{"formula": "triclinic Sn8Ge2S9Se", "sg": "P1, no. 1", "case": "neutral S antisite on the Sn site (site 5 of 8), 40 atoms per supercell, pure elements as reference", "xc": "LDA", "remark": "doubtful: it includes the strain energy of another functional's geometry", "defect formation enthalpy ΔHf [eV]": 1.8}
{"formula": "monoclinic Li2LaYTe4", "sg": "P2/m, no. 10", "case": "neutral Y antisite on the Li site (site 1 of 2), 32 atoms per supercell, pure elements as reference", "xc": "HSE06", "remark": "doubtful: it includes the strain energy of another functional's geometry", "defect formation enthalpy ΔHf [eV]": -0.3}
{"formula": "tetragonal Hf7TiC8", "sg": "P4/mmm, no. 123", "case": "neutral interstitial O, 32 atoms per supercell, pure elements as reference", "xc": "AM05", "remark": "doubtful: it includes the strain energy of another functional's geometry", "defect formation enthalpy ΔHf [eV]": 0.4}
{"formula": "tetragonal Nb5Au2", "sg": "I4/mmm, no. 139", "case": "neutral Nb antisite on the Au site, 35-atom cell, Au-rich growth conditions", "xc": "optB88-vdW", "remark": "doubtful: it includes the strain energy of another functional's geometry", "defect formation enthalpy ΔHf [eV]": 0.8}
{"formula": "CdZn2STe2", "sg": "I-4m2", "case": "neutral Cd-on-Zn antisite, 30-atom cell, from the pure elements", "xc": "r²SCAN", "defect formation enthalpy ΔHf [eV]": 0.1}
{"formula": "trigonal In5AlAs5Sb", "sg": "P3m1, no. 156", "case": "neutral As vacancy defect (site 1 of 5), 36 atoms per supercell, pure elements as reference", "xc": "PET-OMat-S (machine-learned potential)", "defect formation enthalpy ΔHf [eV]": 2.1}
{"formula": "triclinic Nb3Te5", "sg": "P1, no. 1", "case": "neutral Te vacancy defect (site 8 of 10), 32-atom cell, Te-rich growth conditions", "xc": "HSE06", "remark": "doubtful: it includes the strain energy of another functional's geometry", "defect formation enthalpy ΔHf [eV]": 3.8}
{"formula": "cubic Sr2TiOsO6", "sg": "Fm-3m, no. 225", "case": "neutral Os vacancy defect, 40 atoms per supercell, pure elements as reference", "xc": "r²SCAN", "remark": "doubtful", "defect formation enthalpy ΔHf [eV]": 3.2}
{"formula": "monoclinic MgCdSn4O6", "sg": "Cm, no. 8", "case": "neutral O vacancy defect (next to 1 Mg and 3 Sn), 36 atoms per supercell, pure elements as reference", "xc": "SevenNet-0 (machine-learned potential)", "remark": "doubtful: it includes the strain energy of another functional's geometry", "defect formation enthalpy ΔHf [eV]": 3.4}
{"formula": "rhombohedral Zr2Ti3C5", "sg": "R-3m, no. 166", "case": "neutral interstitial O, 40 atoms per supercell, pure elements as reference", "xc": "r²SCAN+D3(BJ)-ATM", "defect formation enthalpy ΔHf [eV]": 0.9}
{"formula": "tetragonal CoGa4Al", "sg": "I4/mcm, no. 140", "case": "neutral Al antisite on the Ga site, 24 atoms per supercell, pure elements as reference", "xc": "r²SCAN", "defect formation enthalpy ΔHf [eV]": -0.2}
{"formula": "orthorhombic Sr2Rh5Ge4", "sg": "Fmmm, no. 69", "case": "neutral Ge vacancy defect, 33 atoms per supercell, pure elements as reference", "xc": "r²SCAN+SOC", "remark": "doubtful: it includes the strain energy of another functional's geometry", "defect formation enthalpy ΔHf [eV]": 2.5}
{"formula": "hexagonal YNi2Ga", "sg": "P6_3/mmc, no. 194", "case": "neutral interstitial C, 32 atoms per supercell, pure elements as reference", "xc": "LDA", "remark": "doubtful: it includes the strain energy of another functional's geometry", "defect formation enthalpy ΔHf [eV]": 0.5}
{"formula": "cubic Li2PdSb", "sg": "F-43m, no. 216", "case": "neutral Li vacancy defect (next to 4 Li and 4 Sb), 32 atoms per supercell, pure elements as reference", "xc": "PET-OMAD-S (machine-learned potential)", "defect formation enthalpy ΔHf [eV]": 0.9}
{"formula": "Sr2Au2PAs", "sg": "P-6m2", "case": "neutral Au-on-As antisite, 24-atom cell, from the pure elements", "xc": "HSE06", "remark": "doubtful: it includes the strain energy of another functional's geometry", "defect formation enthalpy ΔHf [eV]": 1.4}
{"formula": "cubic LiBa2PtO6", "sg": "Fm-3m, no. 225", "case": "neutral Li vacancy defect, 40 atoms per supercell, pure elements as reference", "xc": "PBEsol", "defect formation enthalpy ΔHf [eV]": 4.6}